First-principles data

Within r2SCAN+rVV10, initially clean Cu(111) after adsorption of 6.1 I atoms per nm² (A = 0.66 nm² per surface cell) is found to have a number of broken back bonds in the cell of 0.0.
Within r2SCAN+rVV10, monolayer Cl-terminated Si(111) (one Cl per top Si atom) after uptake of a further 1.7 Cl atoms per nm² (A = 1.15 nm² per surface cell) (remark: a rebuilt layer, which a real surface needn't reach) is found to have a number of broken back bonds in the cell of 1.
monolayer MoS2, after replacing 2.9 S per nm² by Cl (1.40 nm² cell) was studied in r2SCAN+rVV10, where its number of broken back bonds in the cell equals 0.0.
Within r2SCAN+rVV10, initially clean W(110) after adsorption of 28.3 F atoms per nm² (A = 0.85 nm² per surface cell) (remark: a rebuilt layer, which a real surface needn't reach) is found to have a number of broken back bonds in the cell of 12.
initially clean Al(100) after adsorption of 0.8 F atoms per nm² (A = 1.27 nm² per surface cell) was studied in r2SCAN+rVV10, where its number of broken back bonds in the cell equals 0.0.
4H-SiC(0001), with one H on each top Si atom, after adsorbing 3.1 HCl per nm² (0.98 nm² cell) was studied in r2SCAN+rVV10 (remark: a rebuilt layer, which a real surface needn't reach; on the hexagonally stacked one of this polytype's two terraces), where its number of broken back bonds in the cell equals 3.
Within r2SCAN+rVV10, a rearranged form of bare β-Si3N4(0001), after replacing 2 N by 3 O at 5.3 places per nm² (A = 1.50 nm² per surface cell) (remark: a rebuilt layer, which a real surface needn't reach; the slab may be too thin) is found to have a number of broken back bonds in the cell of 1.
Within r2SCAN+rVV10, initially bare InP(110), after adsorbing 2.0 HCl per nm² (1.47 nm² cell) is found to have a number of broken back bonds in the cell of 0.0.
Within r2SCAN+rVV10, initially clean Ru(0001) after adsorption of 23.8 F atoms per nm² (A = 0.76 nm² per surface cell) (remark: a rebuilt layer, which a real surface needn't reach) is found to have a number of broken back bonds in the cell of 17.
initially bare anatase TiO2(101), after adsorbing 5.2 HCl per nm² (1.16 nm² cell) was studied in r2SCAN+rVV10, where its number of broken back bonds in the cell equals 0.0.
Within r2SCAN+rVV10, restructured pre-fluorinated m-HfO2(-111) carrying F, after O-to-F exchange of 0.8 O nm⁻² at 2 F per O removed (A = 1.31 nm² per surface cell) (remark: a rebuilt layer, which a real surface needn't reach) is found to have a number of broken back bonds in the cell of 1.
originally adsorbate-free Ge(100) with buckled dimer rows in p(2×2) order, with 1.6 F nm⁻² added by adsorption (A = 1.28 nm² per surface cell) was studied in r2SCAN+rVV10, where its number of broken back bonds in the cell equals 0.0.